Calculated properties

1. hexagonal Pt₅Au (space group P6̄2m), on the lattice of Pt5Cu: GGA-PBEsol elastic constant C33 507.4 GPa, elastic constant C44 48.96 GPa, Poisson's ratio (Hill average) 0.407, longitudinal speed of sound in a polycrystal 4.455 km/s, transverse speed of sound in a polycrystal 1.767 km/s, elastic Debye temperature 243.9 K
2. trigonal RaAs₂O₆ (space group P3̄1m): GGA-PBEsol elastic constant C33 159.2 GPa, elastic constant C44 40.66 GPa, Poisson's ratio (Hill average) 0.294, longitudinal speed of sound in a polycrystal 5.463 km/s, transverse speed of sound in a polycrystal 2.950 km/s, elastic Debye temperature 406.1 K
3. Cs2CeBr6 (space group P-3m1): SG4 elastic constant C33 12.05 GPa, elastic constant C44 2.09 GPa, Poisson's ratio (Hill average) 0.289
4. rhombohedral KNbO₃ (space group R3m): r2SCAN meta-GGA elastic constant C33 231.7 GPa, elastic constant C44 33.39 GPa, Poisson's ratio (Hill average) 0.341, longitudinal speed of sound in a polycrystal 6.336 km/s, transverse speed of sound in a polycrystal 3.112 km/s, elastic Debye temperature 442.4 K
5. tetragonal Zr₅Zn₂Al (space group I4/mmm): r2SCAN meta-GGA elastic constant C33 123.3 GPa, elastic constant C44 74.62 GPa, Poisson's ratio (Hill average) 0.318, longitudinal speed of sound in a polycrystal 4.986 km/s, transverse speed of sound in a polycrystal 2.575 km/s, elastic Debye temperature 317.9 K
6. KLiZnTe2 (space group I-4m2): GGA-PBEsol elastic constant C33 39.52 GPa, elastic constant C44 6.67 GPa, Poisson's ratio (Hill average) 0.295, longitudinal speed of sound in a polycrystal 2.956 km/s, transverse speed of sound in a polycrystal 1.595 km/s, elastic Debye temperature 175.2 K
7. rhombohedral MgZn₄S₃Se₂ (space group R3m): GGA-PBEsol elastic constant C33 122.0 GPa, elastic constant C44 23.11 GPa, Poisson's ratio (Hill average) 0.321, longitudinal speed of sound in a polycrystal 4.970 km/s, transverse speed of sound in a polycrystal 2.554 km/s, elastic Debye temperature 308.1 K
8. rutile HfO₂: WC elastic constant C33 485.1 GPa, elastic constant C44 105.0 GPa, Poisson's ratio (Hill average) 0.305 [lab value: HfO2 (phase not stated): Poisson's ratio 0.25 (bulk value)]
9. BiSeBr (space group P63mc): DFT-LDA elastic constant C33 31.52 GPa, elastic constant C44 12.12 GPa, Poisson's ratio (Hill average) 0.279
10. Sr2RhH5 (space group I4mm): r2SCAN meta-GGA elastic constant C33 94.73 GPa, elastic constant C44 26.94 GPa, Poisson's ratio (Hill average) 0.225, longitudinal speed of sound in a polycrystal 4.467 km/s, transverse speed of sound in a polycrystal 2.663 km/s, elastic Debye temperature 366.0 K
11. Ca2Ir4ZnSi3 (space group P-4m2): GGA-PBEsol elastic constant C33 230.6 GPa, elastic constant C44 48.50 GPa, Poisson's ratio (Hill average) 0.345, longitudinal speed of sound in a polycrystal 4.883 km/s, transverse speed of sound in a polycrystal 2.374 km/s, elastic Debye temperature 310.8 K
12. NbAgGe2 (space group P4/nmm): r2SCAN meta-GGA elastic constant C33 185.5 GPa, elastic constant C44 60.22 GPa, Poisson's ratio (Hill average) 0.296, longitudinal speed of sound in a polycrystal 5.071 km/s, transverse speed of sound in a polycrystal 2.728 km/s, elastic Debye temperature 354.1 K
13. Mo₃AlC₂ MAX phase: r2SCAN meta-GGA elastic constant C33 375.5 GPa, elastic constant C44 115.4 GPa, Poisson's ratio (Hill average) 0.291, longitudinal speed of sound in a polycrystal 7.022 km/s, transverse speed of sound in a polycrystal 3.814 km/s, elastic Debye temperature 546.9 K
14. trigonal Al₃CoNi (space group P3m1): r2SCAN meta-GGA elastic constant C33 312.9 GPa, elastic constant C44 94.05 GPa, Poisson's ratio (Hill average) 0.240, longitudinal speed of sound in a polycrystal 7.460 km/s, transverse speed of sound in a polycrystal 4.362 km/s, elastic Debye temperature 605.9 K
15. Pd6Cu (space group R-3): GGA-PBEsol elastic constant C33 309.5 GPa, elastic constant C44 46.30 GPa, Poisson's ratio (Hill average) 0.377, longitudinal speed of sound in a polycrystal 4.790 km/s, transverse speed of sound in a polycrystal 2.127 km/s, elastic Debye temperature 295.3 K
16. rhombohedral Pb₂LaTaO₆ (space group R3̄): GGA-PBEsol elastic constant C33 139.5 GPa, elastic constant C44 48.61 GPa, Poisson's ratio (Hill average) 0.328, longitudinal speed of sound in a polycrystal 4.216 km/s, transverse speed of sound in a polycrystal 2.135 km/s, elastic Debye temperature 287.0 K
17. tetragonal Ti₅IrGa₂ (space group I4/mmm): HSE06 hybrid DFT elastic constant C33 196.3 GPa, elastic constant C44 101.2 GPa, Poisson's ratio (Hill average) 0.293, longitudinal speed of sound in a polycrystal 5.752 km/s, transverse speed of sound in a polycrystal 3.111 km/s, elastic Debye temperature 415.7 K
18. tetragonal U₂Ru₂Ga (space group P4/mbm): GGA-PBEsol elastic constant C33 254.0 GPa, elastic constant C44 45.61 GPa, Poisson's ratio (Hill average) 0.387, longitudinal speed of sound in a polycrystal 4.113 km/s, transverse speed of sound in a polycrystal 1.763 km/s, elastic Debye temperature 225.7 K
19. Mn2C (space group P63/mmc), on the lattice of Mn2N: HISS elastic constant C33 770.7 GPa, elastic constant C44 186.9 GPa, Poisson's ratio (Hill average) 0.224, longitudinal speed of sound in a polycrystal 8.397 km/s, transverse speed of sound in a polycrystal 5.010 km/s, elastic Debye temperature 806.1 K
20. rhombohedral Ta₂W₃Ti₂ (space group R3̄m), on the lattice of Ta2W3Mo2: GGA-PBEsol elastic constant C33 315.0 GPa, elastic constant C44 65.83 GPa, Poisson's ratio (Hill average) 0.362, longitudinal speed of sound in a polycrystal 4.623 km/s, transverse speed of sound in a polycrystal 2.152 km/s, elastic Debye temperature 286.1 K
21. tetragonal Ba₂RuHgN (space group P4/mmm): DFT-LDA elastic constant C33 313.2 GPa, elastic constant C44 26.89 GPa, Poisson's ratio (Hill average) 0.297, longitudinal speed of sound in a polycrystal 3.910 km/s, transverse speed of sound in a polycrystal 2.099 km/s, elastic Debye temperature 241.9 K
22. hexagonal CdWN₂ (space group P6₃/mmc): HSE06 hybrid DFT elastic constant C33 380.6 GPa, elastic constant C44 49.55 GPa, Poisson's ratio (Hill average) 0.321, longitudinal speed of sound in a polycrystal 5.600 km/s, transverse speed of sound in a polycrystal 2.877 km/s, elastic Debye temperature 429.6 K
23. hexagonal Mn₂N (space group P6₃/mmc): HSE06 hybrid DFT elastic constant C33 732.6 GPa, elastic constant C44 207.3 GPa, Poisson's ratio (Hill average) 0.219, longitudinal speed of sound in a polycrystal 8.660 km/s, transverse speed of sound in a polycrystal 5.196 km/s, elastic Debye temperature 839.1 K
24. tetragonal La₂TaPt₄Si₃ (space group P4̄m2): r2SCAN meta-GGA elastic constant C33 209.2 GPa, elastic constant C44 67.58 GPa, Poisson's ratio (Hill average) 0.345, longitudinal speed of sound in a polycrystal 4.444 km/s, transverse speed of sound in a polycrystal 2.161 km/s, elastic Debye temperature 271.0 K
25. hexagonal HfCuGa (space group P6̄2m): HSE06 hybrid DFT elastic constant C33 203.5 GPa, elastic constant C44 102.5 GPa, Poisson's ratio (Hill average) 0.245, longitudinal speed of sound in a polycrystal 4.804 km/s, transverse speed of sound in a polycrystal 2.791 km/s, elastic Debye temperature 365.5 K
26. hexagonal NbRuCo (space group P6₃/mmc): BEEF-vdW elastic constant C33 414.8 GPa, elastic constant C44 68.88 GPa, Poisson's ratio (Hill average) 0.317, longitudinal speed of sound in a polycrystal 6.081 km/s, transverse speed of sound in a polycrystal 3.150 km/s, elastic Debye temperature 435.9 K
27. tetragonal La₂AsBi (space group P4/mmm): r2SCAN meta-GGA elastic constant C33 138.6 GPa, elastic constant C44 25.40 GPa, Poisson's ratio (Hill average) 0.247, longitudinal speed of sound in a polycrystal 3.922 km/s, transverse speed of sound in a polycrystal 2.274 km/s, elastic Debye temperature 233.3 K
28. tetragonal Mg₂ZrNi₄Ge (space group P4/mmm): GGA-PBEsol elastic constant C33 147.5 GPa, elastic constant C44 48.54 GPa, Poisson's ratio (Hill average) 0.368, longitudinal speed of sound in a polycrystal 5.195 km/s, transverse speed of sound in a polycrystal 2.376 km/s, elastic Debye temperature 333.1 K
29. hexagonal ZrAgGa (space group P6₃/mmc): GGA-PBEsol elastic constant C33 141.4 GPa, elastic constant C44 56.04 GPa, Poisson's ratio (Hill average) 0.294, longitudinal speed of sound in a polycrystal 4.877 km/s, transverse speed of sound in a polycrystal 2.635 km/s, elastic Debye temperature 335.6 K
30. 1T-HfS₂ (space group P3̄m1): r2SCAN+D3(BJ) elastic constant C33 37.91 GPa, elastic constant C44 10.23 GPa, Poisson's ratio (Hill average) 0.216
31. tetragonal RbAgC₂ (space group P4₂/mmc), on the lattice of CsAgC2: r2SCAN meta-GGA elastic constant C33 9.71 GPa, elastic constant C44 2.39 GPa, Poisson's ratio (Hill average) 0.275
32. Ta2Co3NiSi4 (space group P-4m2): DFT-LDA (remark: doubtful) elastic constant C33 391.1 GPa, elastic constant C44 103.7 GPa, Poisson's ratio (Hill average) 0.304, longitudinal speed of sound in a polycrystal 6.299 km/s, transverse speed of sound in a polycrystal 3.344 km/s, elastic Debye temperature 483.9 K